Simulation summary

Crystal & Symmetry & System & Functional & Remark & Result \\
\hline
KNaTa$_2$O$_6$ & Fm$\bar{3}$m, cubic & - & HSE06 & - & volume 12 Å³/atom \\
Si$_2$CGe & P6$_3$mc, hexagonal & - & HSE06 & - & density of states within about 0.2 eV of the Fermi level 0.118 states/eV per atom \\
Rb$_2$NaInCl$_6$ & Fm$\bar{3}$m, cubic & - & PET-OMat-S+D3(BJ) (machine-learned potential) & - & volume 28 Å³/atom \\
MnRh4 & I4/m & - & r²SCAN & not the ground state & magnetic moment 0.6 μB/atom \\
AuCu5Sn2 & I4/mmm & on the lattice of AuCu5Ga2 & PBEsol & - & density of states within about 0.2 eV of the Fermi level 0.263 states/eV per atom \\
Al$_7$P$_4$SbAs$_2$ & P1, triclinic & - & AM05 & doubtful: it includes the strain energy of another functional's geometry & formation energy -0.4 eV/atom \\
Ag$_2$SiS$_3$ & Cmc2$_1$, orthorhombic & - & PBEsol & - & bulk modulus 64 GPa \\
BaPtZn$_2$ & R$\bar{3}$m, rhombohedral & - & TM & - & formation energy -0.4 eV/atom \\
TaMn$_4$Ru & F$\bar{4}$3m, cubic & -1% isotropic strain within the (111) plane & HSE06 & - & volume 12 Å³/atom \\
MgGa$_2$SiN$_4$ & I$\bar{4}$2m, tetragonal & at 9 GPa & r²SCAN & - & lattice constant a 4.481 Å; lattice constant c 8.360 Å; density 4.904 g/cm³; mean distance to the nearest neighbour 1.818 Å; shortest distance from Si to its first shell of neighbours 1.732 Å; longest distance from Si to its first shell of neighbours 1.732 Å \\
Zn$_2$Ge$_2$P$_3$Sb & C2, monoclinic & constrained to the Zn$_2$Ge$_2$P$_3$As lattice & r²SCAN & - & lowest optical phonon at the zone centre (negative if imaginary) 76.16 cm⁻¹ \\
ZrNbWAl9 & Fmm2 & - & PET-OMAD-S (machine-learned potential) & - & formation energy -0.3 eV/atom \\